Simulation summary

At the RPBE//rev-vdW-DF2 level, the H-transfer step from adsorbed C2H6 to the Ru(0001) surface, C2H6* → C2H5* + H* (remark: not checked against measurements) shows a reaction energy (each species adsorbed separately) of 0.08 eV.